Simulation summary

According to r2SCAN on HSE06 geometries, an Y atom occupying a Zr lattice site complexed with a Ge atom occupying a Zr lattice site (Y_Zr–Ge_Zr) in baddeleyite (zirconia) (charge 0, spin 1/2, about C1 symmetry, nucleus: O with 1 Ge at 1.87 Å, 1 Zr at 2.19 Å and 1 Y at 2.59 Å, 2.2 Å from the atom with the most spin) (remark: a lower, rearranged state exists; in a test radical the isotropic part was over 25% off the all-electron value) has a ¹⁷O isotropic hyperfine coupling constant of -71.8 MHz and a ¹⁷O anisotropic hfi parameter (A∥ − a)/2 of -68.1 MHz. At the r2SCAN on HSE06 geometries level, Y on Hf's site next to interstitial Li in monoclinic HfO2 [P21/c] (charge +1, spin 1/2, about C1 symmetry, nucleus: O with 2 Hf at 2.01 to 2.09 Å and 1 Y at 2.16 Å, 2.9 Å from the atom with the most spin) (remark: a lower, rearranged state exists; in a test radical the isotropic part was over 25% off the all-electron value) shows a ¹⁷O isotropic hyperfine coupling constant of -6.89 MHz and a ¹⁷O anisotropic hfi parameter (A∥ − a)/2 of -6.91 MHz. At the r2SCAN on HSE06 geometries level, Cd on Al's site in alpha-Al2O3 [R-3c] (charge 0, spin 1/2, about C1 symmetry, nucleus: O with 3 Al at 1.83 to 1.97 Å and 1 Cd at 2.03 Å, 4.11 Å from the atom with the most spin) (remark: in a test radical the isotropic part was over 25% off the all-electron value) shows a ¹⁷O isotropic hyperfine coupling constant of -37.7 MHz and a ¹⁷O anisotropic hfi parameter (A∥ − a)/2 of -36.0 MHz. At the r2SCAN on HSE06 geometries level, a Mn atom occupying a Ga lattice site (Mn_Ga) in beta-gallium oxide (charge -1, spin 5/2, on the Ga site with 6 O at a mean 2.00 Å, about Cs symmetry, nucleus: O with 3 Ga at 1.84 to 2.03 Å and 1 Mn at 2.25 Å, 2.25 Å from the atom with the most spin, mean of 3 alike) (remark: in a test radical the isotropic part was over 25% off the all-electron value) shows a ¹⁷O isotropic hyperfine coupling constant of -9.39 MHz and a ¹⁷O anisotropic hfi parameter (A∥ − a)/2 of -1.36 MHz. At the HSE06 level, a N atom occupying an O lattice site complexed with a N atom occupying an O lattice site (N_O–N_O) in ordered Hf0.5Zr0.5O2 [Pc, no. 7] (polar orthorhombic phase, Hf and Zr in alternate (001) planes, charge +3, spin 1/2, on the O site with 2 Hf and 1 Zr at a mean 2.11 Å and the O site with 2 Hf and 2 Zr at a mean 2.19 Å, about C1 symmetry, nucleus: O with 1 Hf at 2.01 Å and 2 Zr at 2.05 to 2.13 Å, 2.89 Å from the atom with the most spin) shows a ¹⁷O isotropic hyperfine coupling constant of -6.35 MHz, a ¹⁷O anisotropic hfi parameter (A∥ − a)/2 of -2.46 MHz, a N↑ − N↓ in the atom's Voronoi cell of 0.014 electrons, a local s-channel spin population (PAW-sphere projection) of 0.001 electrons and a Np↑ − Np↓ in the atom's PAW sphere of 0.011 electrons.